{"formula": "orthorhombic LaPdO3", "sg": "Pnma, #62", "xc": "r2SCAN", "per-atom electron population of the occupied La(5d) states": 1.1, "mean energy of the filled lanthanum 5d states measured from the Fermi level [eV]": -4.20, "per-atom electron population of the occupied La(4f) states": 0.2, "mean energy of the filled lanthanum 4f states measured from the Fermi level [eV]": -3.12, "per-atom electron population of the occupied Pd(4d) states": 8.2, "mean energy of the filled palladium 4d states measured from the Fermi level [eV]": -3.70}
{"formula": "FeRhPd6", "sg": "P4/mmm", "xc": "r2SCAN", "per-atom electron population of the occupied Fe(3d) states": 6.3, "mean energy of the filled iron 3d states measured from the Fermi level [eV]": -4.01, "per-atom electron population of the occupied Rh(4d) states": 8.2, "mean energy of the filled rhodium 4d states measured from the Fermi level [eV]": -2.29, "per-atom electron population of the occupied Pd(4d) states": 9.3, "mean energy of the filled palladium 4d states measured from the Fermi level [eV]": -2.93}
{"formula": "monoclinic Ba2SbBr", "sg": "C2/c, #15", "xc": "r2SCAN+rVV10", "per-atom electron population of the occupied Ba(5p) states": 6.0, "mean energy of the filled barium 5p states measured from the valence band edge [eV]": -13.44, "per-atom electron population of the occupied Sb(5s) states": 1.8, "mean energy of the filled antimony 5s states measured from the valence band edge [eV]": -7.44, "per-atom electron population of the occupied Sb(5p) states": 5.0, "mean energy of the filled antimony 5p states measured from the valence band edge [eV]": -0.63}
{"formula": "orthorhombic NaCuTiSeS2", "sg": "Cmcm, #63", "xc": "r2SCAN", "per-atom electron population of the occupied S(3p) states": 4.8, "mean energy of the filled sulfur 3p states measured from the Fermi level [eV]": -3.75}
{"formula": "Ni2In9", "sg": "P2/m", "xc": "r2SCAN", "per-atom electron population of the occupied Ni(3d) states": 9.0, "mean energy of the filled nickel 3d states measured from the Fermi level [eV]": -1.72, "per-atom electron population of the occupied In(5s) states": 1.2, "mean energy of the filled indium 5s states measured from the Fermi level [eV]": -5.18, "per-atom electron population of the occupied In(5p) states": 1.9, "mean energy of the filled indium 5p states measured from the Fermi level [eV]": -3.37}
{"formula": "La2CuScSe5", "sg": "Cmc21", "xc": "r2SCAN", "per-atom electron population of the occupied Se(4p) states": 4.7, "mean energy of the filled selenium 4p states measured from the valence band edge [eV]": -3.07}
{"formula": "TaVPt2", "sg": "P4/mmm", "xc": "r2SCAN", "per-atom electron population of the occupied Ta(5d) states": 4.0, "mean energy of the filled tantalum 5d states measured from the Fermi level [eV]": -2.95, "per-atom electron population of the occupied V(3d) states": 3.9, "mean energy of the filled vanadium 3d states measured from the Fermi level [eV]": -1.63, "per-atom electron population of the occupied Pt(5d) states": 8.8, "mean energy of the filled platinum 5d states measured from the Fermi level [eV]": -4.42}
{"formula": "monoclinic K2TlPbCl6", "sg": "P2_1/c, #14", "xc": "r2SCAN+rVV10", "per-atom electron population of the occupied K(3p) states": 6.0, "mean energy of the filled potassium 3p states measured from the Fermi level [eV]": -12.92, "per-atom electron population of the occupied Tl(6s) states": 1.5, "mean energy of the filled thallium 6s states measured from the Fermi level [eV]": -4.50, "per-atom electron population of the occupied Tl(6p) states": 1.1, "per-atom electron population of the occupied Pb(6s) states": 1.9}
{"formula": "trigonal Pb2SnAs2S6", "sg": "P-3, #147", "xc": "r2SCAN+rVV10", "per-atom electron population of the occupied Pb(6s) states": 2.0, "mean energy of the filled lead 6s states measured from the valence band edge [eV]": -8.09, "per-atom electron population of the occupied Pb(6p) states": 1.5, "per-atom electron population of the occupied Sn(5s) states": 1.9, "mean energy of the filled tin 5s states measured from the valence band edge [eV]": -5.77, "per-atom electron population of the occupied Sn(5p) states": 1.6}
{"formula": "hexagonal Ba3RuN3", "sg": "P6_3/m, #176", "xc": "r2SCAN", "per-atom electron population of the occupied Ba(5p) states": 6.0, "mean energy of the filled barium 5p states measured from the Fermi level [eV]": -13.82, "per-atom electron population of the occupied Ru(4d) states": 6.3, "mean energy of the filled ruthenium 4d states measured from the Fermi level [eV]": -4.18, "per-atom electron population of the occupied N(2p) states": 4.3, "mean energy of the filled nitrogen 2p states measured from the Fermi level [eV]": -3.60}
{"formula": "cubic Ba4Cu3O6Se", "sg": "Im-3m, #229", "xc": "r2SCAN", "per-atom electron population of the occupied Se(4p) states": 5.3, "mean energy of the filled selenium 4p states measured from the Fermi level [eV]": -2.11}
{"formula": "cubic MgHfNi2", "sg": "Fm-3m, #225", "xc": "r2SCAN", "per-atom electron population of the occupied Hf(5d) states": 3.4, "mean energy of the filled hafnium 5d states measured from the Fermi level [eV]": -2.58, "per-atom electron population of the occupied Ni(3d) states": 8.9, "mean energy of the filled nickel 3d states measured from the Fermi level [eV]": -2.11}
{"formula": "monoclinic CoPt3Ge4", "sg": "Pm, #6", "xc": "r2SCAN", "per-atom electron population of the occupied Co(3d) states": 8.0, "mean energy of the filled cobalt 3d states measured from the Fermi level [eV]": -2.10, "per-atom electron population of the occupied Pt(5d) states": 8.9, "mean energy of the filled platinum 5d states measured from the Fermi level [eV]": -4.38, "per-atom electron population of the occupied Ge(4s) states": 1.5, "mean energy of the filled germanium 4s states measured from the Fermi level [eV]": -9.40}
{"formula": "triclinic NH4InBr3", "sg": "P-1, #2", "xc": "r2SCAN+rVV10", "per-atom electron population of the occupied N(2p) states": 4.2, "mean energy of the filled nitrogen 2p states measured from the valence band edge [eV]": -9.07, "per-atom electron population of the occupied H(1s) states": 0.5, "mean energy of the filled hydrogen 1s states measured from the valence band edge [eV]": -9.06, "per-atom electron population of the occupied In(5s) states": 1.4, "mean energy of the filled indium 5s states measured from the valence band edge [eV]": -3.41}
{"formula": "tetragonal Y5In3", "sg": "I4/mcm, #140", "xc": "r2SCAN", "per-atom electron population of the occupied Y(4d) states": 1.9, "mean energy of the filled yttrium 4d states measured from the Fermi level [eV]": -1.38, "per-atom electron population of the occupied In(5s) states": 1.2, "mean energy of the filled indium 5s states measured from the Fermi level [eV]": -5.54, "per-atom electron population of the occupied In(5p) states": 2.6, "mean energy of the filled indium 5p states measured from the Fermi level [eV]": -1.49}
{"formula": "monoclinic Na2FePdO4", "sg": "P2/m, #10", "xc": "r2SCAN+U", "per-atom electron population of the occupied Fe(3d) states": 5.7, "mean energy of the filled iron 3d states measured from the Fermi level [eV]": -7.05, "per-atom electron population of the occupied Pd(4d) states": 8.2, "mean energy of the filled palladium 4d states measured from the Fermi level [eV]": -3.96, "per-atom electron population of the occupied O(2p) states": 5.1, "mean energy of the filled oxygen 2p states measured from the Fermi level [eV]": -4.15}
{"formula": "C2H8Co3O10S2", "sg": "P21/c", "xc": "r2SCAN+rVV10", "per-atom electron population of the occupied Co(3d) states": 7.2, "mean energy of the filled cobalt 3d states measured from the valence band edge [eV]": -2.08, "per-atom electron population of the occupied H(1s) states": 0.5, "mean energy of the filled hydrogen 1s states measured from the valence band edge [eV]": -7.38, "per-atom electron population of the occupied C(2p) states": 3.2, "mean energy of the filled carbon 2p states measured from the valence band edge [eV]": -6.90}
{"formula": "hexagonal CaPtO3", "sg": "P6_322, #182", "xc": "r2SCAN", "per-atom electron population of the occupied Pt(5d) states": 7.6, "mean energy of the filled platinum 5d states measured from the valence band edge [eV]": -3.96, "per-atom electron population of the occupied O(2p) states": 5.0, "mean energy of the filled oxygen 2p states measured from the valence band edge [eV]": -3.47}
{"formula": "tetragonal LaMnRhP2", "sg": "I-4m2, #119", "xc": "r2SCAN", "per-atom electron population of the occupied La(5d) states": 2.1, "per-atom electron population of the occupied La(4f) states": 0.2, "mean energy of the filled lanthanum 4f states measured from the Fermi level [eV]": -1.98, "per-atom electron population of the occupied Mn(3d) states": 5.7, "mean energy of the filled manganese 3d states measured from the Fermi level [eV]": -3.04, "per-atom electron population of the occupied Rh(4d) states": 8.4}
{"formula": "hexagonal BaAuGe", "sg": "P6_3/mmc, #194", "xc": "r2SCAN", "per-atom electron population of the occupied Ba(5p) states": 6.0, "mean energy of the filled barium 5p states measured from the Fermi level [eV]": -13.48, "per-atom electron population of the occupied Au(5d) states": 9.7, "mean energy of the filled gold 5d states measured from the Fermi level [eV]": -4.60, "per-atom electron population of the occupied Ge(4s) states": 1.7, "mean energy of the filled germanium 4s states measured from the Fermi level [eV]": -8.00}
{"formula": "orthorhombic NdSm2Tb5", "sg": "Pbam, #55", "xc": "r2SCAN", "per-atom electron population of the occupied Nd(5d) states": 2.4, "mean energy of the filled neodymium 5d states measured from the Fermi level [eV]": -0.99, "per-atom electron population of the occupied Sm(5d) states": 2.3, "mean energy of the filled samarium 5d states measured from the Fermi level [eV]": -0.96, "per-atom electron population of the occupied Tb(5d) states": 2.1, "mean energy of the filled terbium 5d states measured from the Fermi level [eV]": -0.93}
{"formula": "rhombohedral SrLaAsS", "sg": "R3m, #160", "xc": "r2SCAN+rVV10", "per-atom electron population of the occupied La(5d) states": 1.9, "per-atom electron population of the occupied La(4f) states": 0.2, "mean energy of the filled lanthanum 4f states measured from the valence band edge [eV]": -1.02, "per-atom electron population of the occupied As(4s) states": 1.6, "mean energy of the filled arsenic 4s states measured from the valence band edge [eV]": -8.89, "per-atom electron population of the occupied As(4p) states": 4.3}
{"formula": "orthorhombic VTe5", "sg": "Cmcm, #63", "xc": "r2SCAN+rVV10", "per-atom electron population of the occupied V(3d) states": 3.9, "mean energy of the filled vanadium 3d states measured from the Fermi level [eV]": -2.02, "per-atom electron population of the occupied Te(5s) states": 1.9, "mean energy of the filled tellurium 5s states measured from the Fermi level [eV]": -11.72, "per-atom electron population of the occupied Te(5p) states": 4.1, "mean energy of the filled tellurium 5p states measured from the Fermi level [eV]": -3.43}
{"formula": "monoclinic Sc2CrF8", "sg": "C2/m, #12", "xc": "r2SCAN+U", "per-atom electron population of the occupied Sc(3d) states": 1.0, "mean energy of the filled scandium 3d states measured from the valence band edge [eV]": -6.96, "per-atom electron population of the occupied Cr(3d) states": 4.3, "mean energy of the filled chromium 3d states measured from the valence band edge [eV]": -1.65, "per-atom electron population of the occupied F(2p) states": 5.6, "mean energy of the filled fluorine 2p states measured from the valence band edge [eV]": -6.26}